Tetrakis(ethylmethylamido)hafnium adsorbed on a full inhibitor layer of acetic acid (bound by AcOH + OH* → C2H3O2* + H2O; 6.7 per nm²) on amorphous HfO2 with 6.7 OH per nm² (1.19 nm² cell) was studied in rev-vdW-DF2//r2SCAN+rVV10 (remark: not checked against measurements; one patch of a glass that a learned potential made), where its E_ads of the molecule (negative = bound) equals -0.86 eV.
Bis(ethylcyclopentadienyl)ruthenium adsorbed on a full inhibitor layer of butanethiol (bound by BuSH → C4H9S* + H*; 0.7 per nm²) on dried amorphous SiO2 surface exposing strained Si sites (free OH density 1.4 nm⁻²) (1.45 nm² surface unit cell) was studied in optB88-vdW//r2SCAN+rVV10 (remark: not checked against measurements; one patch of a glass that a learned potential made; the slab has a lower form), where its E_ads of the molecule (negative = bound) equals -1.14 eV.
Within optB88-vdW//r2SCAN+rVV10, SiH2I2 adsorbed on a full inhibitor layer of butanethiol (bound by BuSH → C4H9S* + ½ H2; 6.1 per nm²) on bare W(110) surface (1.48 nm² surface unit cell) (remark: not checked against measurements) is found to have an E_ads of the molecule (negative = bound) of -0.41 eV.
Within r2SCAN+rVV10, (cyclopentadienyl)tris(dimethylamido)hafnium adsorbed on fluorine-terminated TiN(111) with fluorine on every site that the next nitrogen layer would occupy (0.93 nm² surface unit cell) (remark: not checked against measurements) is found to have an E_ads of the molecule (negative = bound) of -0.74 eV.